DD-PBE0 on HSE06 geometries gives La substituting for Hf in ferroelectric orthorhombic HfO2 (charge 0, spin 1/2, about C1 symmetry, nucleus: O with 3 Hf at 2.11 to 2.24 Å and 1 La at 2.43 Å, 4.66 Å from the atom with the most spin) (remark: a lower, rearranged state exists; the electron may be partly the host's own) an isotropic ¹⁷O hyperfine coupling a of -3.62 MHz, an axial ¹⁷O hyperfine coupling b (A∥ = a + 2b) of -3.13 MHz, a quadrupole coupling eQVzz/h of ¹⁷O of -1.58 MHz and a net spin on the atom (in its Voronoi cell) of 0.018 electrons.
LAK ΔSCF on r2SCAN geometries predicts that a Ti atom (bonded to 5 N at 1.92 to 2.14 Å; 2.2 Å from the defect's centre; 0.3 Å into the electrode from the electrode's outer plane) at an O vacancy (1.9 Å into the amorphous ZrO2 from the electrode's outer plane) in a stack of metal-insulator-metal stack (amorphous ZrO2, TiN(001) electrodes, O excess of 5.2 atoms/nm²) (remark: atoms' shifts narrowly missed their lab check; one small model of the interface; a lower structure may be missing) has a core-level Ti 2p binding-energy shift (relative to the same atom without the defect) of -0.71 eV.
PBE0-D3(BJ)//ωB97X-D3(BJ) predicts that the gas-phase dissociative electron attachment e⁻ + Zr(NMe2)3(OSiH3) → Zr(NMe2)3⁻ + SiH3O (remark: not checked against measurements) has a thermochemical threshold energy at 0 K of 5.60 eV.
r2SCAN predicts that a Ga atom (bonded to 4 O at 1.82 to 1.96 Å) in amorphous indium gallium oxide with an atomic In:Ga ratio of 1:5 (non-defective cell, melt-quench realization 5) (remark: such values missed their lab check; a learned potential made the glass) has a quadrupole coupling C_Q of ⁷¹Ga of 20.2 MHz and a field-gradient asymmetry η of 0.58.
r2SCAN+rVV10 predicts that the reaction Si-N + HBr → Si-Br + H-N of one molecule with one Si-N bond in Si52N56H16 model of Si-rich a-SiN:H with 13% hydrogen content (at one 1.74 Å bond picked for a low transition state and for a low product, with the attacked Si bonded to 2 N and 2 Si, and the leaving N to 1 H and 2 Si at angles of 113° and 138° to the bond) (remark: not checked against measurements; the glass is a bond-switching model) has an energy of the molecule beside the bond before it reacts (relative to the free gas and the empty glass) of -0.33 eV.
r2SCAN+rVV10 gives initially bare α-Al2O3(1-102), after replacing 4.1 O per nm² by S (periodic surface cell, 1.22 nm² in area) a mean Bader charge before the modification (surface Al bonded to 1 S of the added atoms) of 2.58 e, a mean Bader charge after the modification (surface Al bonded to 1 S of the added atoms) of 2.53 e, a mean length of the intact back bonds to O before the modification (surface Al bonded to 1 S of the added atoms) of 1.887 Å and a mean length of the intact back bonds to O after the modification (surface Al bonded to 1 S of the added atoms) of 1.899 Å.
harmonic transition-state theory on optB88-vdW//rev-vdW-DF2 predicts that the reaction HfI4* + H* → HfI3* + HI* on Si-terminated HfSi(210) (axes b < c < a) (remark: the same calculation in rev-vdW-DF2 missed its lab check on barriers) has a log10 of the forward rate constant in s⁻¹ (200 °C, per site at unit coverages) of -7.5, a log10 of the forward rate constant in s⁻¹ (300 °C, per site at unit coverages) of -3.8, a log10 of the forward rate constant in s⁻¹ (400 °C, per site at unit coverages) of -1.3 and a log10 of the backward rate constant in s⁻¹ (300 °C, per site at unit coverages) of 7.7.
r2SCAN-D4/SMD//B3LYP-D4 predicts that the aqueous cleavage of the Ga-N bond of Ga(NH2)2(NH3)-NHGa(NH2)2(NH3) (a cluster model of GaN) by H2O2 (keeping its O-O bond) (3 further explicit waters, etchant at 1 mol/L, an alternative to the lowest path found, a path on which the metal first binds the new group) (remark: this method missed its lab check; the metal has fewer neighbors than in many solids, so may react far more easily than its film; the metal may hold too few waters; ωB97M-V's barriers on metals are below measured ones; forms with a further bridge, which can be much lower, were left out) has a Gibbs energy barrier at 25 °C (largest rise from the reactants or any minimum reached first) of 46.5 kJ/mol.
DD-r2SCAN + one-dimensional multiphonon theory with HSE06 coupling gives P substituting for O in wurtzite ZnO (space group No. 186) (M_tot = 0 μ_B at q = +1, M_tot = 1 μ_B at q = 0) (remark: one charge is never the lowest (negative U); a lower electronic state was found; one vibration describes it poorly; from an extrapolated curve; other routes probably dominate; such values missed their lab check badly, and real capture can be far faster) a direct multiphonon capture cross-section at 300 K (electron capture at charge +1) of 1.6e-20 cm².
rev-vdW-DF2 gives the band of the rock of CH2 bonded to C and N (mixed with the rock of CH3 bonded to C; the lower in wavenumber of 2 such; 4 modes per cell) at the reacting site after the step Hf(NEtMe)4 → Hf(NEtMe)3* + NEtMe* on bare Ge(100), with buckled dimers (p(2×2)) (1.3 nm² cell) (remark: not checked against measurements; the product may have lower forms) an infrared intensity (per cell, field normal to the surface) of 0.6 km/mol.
HSE06-D3(BJ)//r2SCAN+rVV10 predicts that the etch step (*Si)2(*SiI)SiI + I(g) → Si-I-Si, with the radical bridging the two atoms whose bond has parted (I• breaking the Si-Si back bond) on silicon (100)-(2×1) with a single iodine on each dimer atom (periodic surface cell, 1.18 nm² in area) (remark: not checked against measurements; includes the strain of a crowded layer; other bonds change too; the product isn't quite the equation's; without the halogen atom's spin-orbit coupling) has a reaction energy (from the separated reactants to the product, at the best site found) of 0.54 eV.
rev-vdW-DF2 predicts that COOH adsorbate on Ru(0001) predosed with 1.3 hfac per square nanometre (1.59 nm² cell, hfac: hexafluoroacetylacetonate) has a shortest bond from adsorbate O to surface Ru of 2.14 Å, a shortest bond from adsorbate C to surface Ru of 2.05 Å, a longest O-C bond length within the adsorbate of 1.32 Å and a O-H bond length within the adsorbate of 1.00 Å.
r2SCAN predicts that an O atom (bonded to 1 In and 2 Ga; 2.63 Å from the defect) at interstitial H (charge -1; as H on metal; nearest metals In at 1.9 Å, In at 2.1 Å, Ga at 2.8 Å, In at 3.0 Å and Ga at 3.0 Å) in amorphous mixed oxide of indium, gallium and zinc in the atomic proportions 1:4:1 (remark: such values missed their lab check; a learned potential made the glass; usually not the lowest form at this charge) has a quadrupole coupling C_Q of ¹⁷O of 5.80 MHz and a field-gradient asymmetry η of 0.33.
r2SCAN+rVV10 predicts that the band of the O-H stretch of OH bonded to Si (one mode per cell) at the reacting site before the step O-SiMe3* + AlMe2(OiPr) → O-AlMe(OiPr)* + SiMe4 (earlier: SiMe3(NMe2) binds at O-H and loses NMe2 as HNMe2) on hydroxylated (101) face of α-cristobalite SiO2 with 4.9 OH nm⁻² present as single silanols (computational cell 1.6 nm² in area) has a mean length of the stretching bonds of 0.963 Å and a Cartesian force constant between the bond's two atoms (along the bond) of 48.9 eV/Å².
G0W0@ωB97X-D3(BJ)//ωB97X-D3(BJ) gives gaseous SiMe(SH) (name: methyl(sulfanyl)silicon) a binding energy of occupied level 1 (counted from the highest, with levels of like energy grouped) of 8.8 eV, a binding energy of occupied level 2 (counted from the highest, with levels of like energy grouped) of 10.4 eV, a binding energy of occupied level 3 (counted from the highest, with levels of like energy grouped) of 11.5 eV, a binding energy of occupied level 4 (counted from the highest, with levels of like energy grouped) of 13.4 eV, a binding energy of occupied level 5 (counted from the highest, with levels of like energy grouped) of 14.4 eV and a binding energy of occupied level 6 (counted from the highest, with levels of like energy grouped) of 14.7 eV.
r2SCAN gives a Si vacancy with added 4 H near the interface of Si2N2O on Si(001) (at a depth of 3.5 Å in the Si from interface 1) (remark: one site in one model; a broken-symmetry spin state; not checked against measurements) a binding energy (positive if bound) relative to 4 separate atoms of interstitial H 8.4 Å into the Si (Fermi level at the VBM of Si) of 7.69 eV and a binding energy (positive if bound) relative to 4 separate atoms of interstitial H 8.4 Å into the Si (Fermi level at mid-gap of Si) of 9.21 eV.